First-principles data

formula; space group; case; theory; remark; result
As4SSc5; I4/m, No. 87; (110) surface, 12.0 Å film; HISS; -; density of states within about 0.2 eV of the Fermi level 0.176 states/eV per atom
Mg2LaZn4; I4/mmm; -; DFT-r2SCAN; -; volume 19.4 Å³/atom
In3S2Se2; C2/m, No. 12; -; PET-OMat-S (machine-learned potential); without LO-TO splitting; highest zone-center phonon 212 cm-1
Ba2ZnGa4Ge3; P-4m2; -; DFT-r2SCAN; -; "lattice constant a 4.705 Å; lattice constant c 10.23 Å"
AuBiIn; C2/m, No. 12; As atom occupying a Bi lattice site (As_Bi), 1 in 8; DFT-r2SCAN; -; substitution energy 0.45 eV
BiLuO2; R-3m, No. 166; (11-20) surface, 3.4 Å film; HSEsol; -; calculated band gap 0.42 eV
Ge4S2Se3Sn; R3m, No. 160; -; DFT (LDA); doubtful: it includes the strain energy of another functional's geometry; formation energy -0.32 eV/atom
Cr2Ga4Sc; I4/mmm, No. 139; -; DFT-PBEsol; -; calculated band gap 0.00 eV